Simulation summary

Task: estimate the GGA-PBEsol result for the (001) surface of NaErCl4 [P2/c] (10.2 Å film).
Answer: mean distance to the nearest neighbour 2.570 Å, distance between the film's outermost nuclei 9.204 Å and shortest distance between two atoms 2.489 Å

Task: estimate the MACE-MPA-0+D3(BJ) (machine-learned potential) result for In2 N1 P1 [Pmc21, orthorhombic].
Answer: energy of mixing from InN and InP in the P63mc structure 63.37 meV/atom

Q: What does GGA-PBEsol give for the neutral O interstitial (O(i)) in Ba2 Ga7 In1 [P-4m2, tetragonal] (30-atom cell, from the pure elements)?
A: The formation energy is -2.74 eV.

Q: What does r²SCAN give for a neutral Si-site vacancy (V(Si)) in Ca1 Ga2 N4 Si1 [I-42m, tetragonal] (32-atom cell)?
A: The calculated gap between filled and empty levels is 0.352 eV.

Q: What does SOGGA give for a Se1 Te1 Zn2(110) slab [I-42d, tetragonal] (10.4 Å film)?
A: The calculated smallest direct gap is 1.632 eV.
Experiment gives bulk ZnSe0.5Te0.5 (alloy, F-43m) a band gap of 2.12 eV.

Task: estimate the DD-r2SCANH result for a substitutional Pb impurity at the Mg site (Pb(Mg)) in magnesium cyanamide [R-3m, rhombohedral] (25% Pb).
Answer: calculated widest gap near the Fermi level 4.464 eV and calculated gap between filled and empty levels 4.464 eV

Q: What does PET-OMat-S (machine-learned potential) give for Cu2RhSe4 [P2/m]?
A: The formation energy is -0.26 eV per atom.

Q: What does HSE06 give for a neutral Fe-site vacancy (V(Fe)) in Fe1 Ir2 Mg1 [Fm-3m, cubic] (32-atom cell)?
A: The density of states within about 0.4 eV of the Fermi level is 0.400 states/eV per atom, the spin polarisation near the Fermi level is -5.74 %, the net spin moment of the cell is 30.73 μB and the largest spin moment on one atom is 3.703 μB.

Task: estimate the GGA-PBEsol result for a Mo1 Pt1 Ti3(010) slab [Cmcm, orthorhombic] (7.9 Å film).
Answer: density of states within about 0.2 eV of the Fermi level 1.173 states/eV per atom

Task: estimate the r²SCAN result for a substitutional Pb impurity at the Sb site (Pb(Sb)) in Nb3 Sb2 Te5 [I-43m, cubic] (1 in 8).
Answer: net spin moment of the cell 1 μB and largest spin moment on one atom 0.198 μB

Task: estimate the GGA-PBEsol result for an Al1 In1 La2 Pd4(10-10) slab [P-3m1, trigonal] (11.7 Å film) (remark: doubtful).
Answer: density of states within about 0.2 eV of the Fermi level 0.574 states/eV per atom

Q: What does MACE-MPA-0 (machine-learned potential) give for a neutral Sr interstitial in SrMg2Sn2 [P4/nmm] (30-atom cell, from the pure elements)?
A: The formation energy is 1.82 eV.